Calculated properties

Compound, System, Theory, Remark, O 1s XPS binding energy referred to the vacuum level of the surface before adsorption and calibrated to a single measured peak [eV], O 1s BE shift from the substrate signal [eV], Initial-state contribution to the substrate-referenced oxygen 1s binding-energy shift [eV], Final-state relaxation term in BE(O 1s) − BE(substrate O 1s) [eV]
a-SiO2 with OH coverage of 4.1 nm⁻², "surface O atom (bonded to Si, and to Si of the adsorbate; 0.4 Å below the adsorbate-free surface's top heavy atom) beside the adsorbed product of the step O-SiCl3* + H2O → O-SiCl2(OH)* + HCl (earlier: SiCl4 binds at O-H and loses Cl as HCl), coverage 0.69 × 10¹⁴ cm⁻²", r2SCAN ΔSCF on r2SCAN+rVV10 geometries, "its lab check passed, but had no case like this; one small patch, and a learned potential made the glass; the surface is metastable, as it has a lower form; the product may have lower forms", 538.30, 0.09, 0.02, 0.07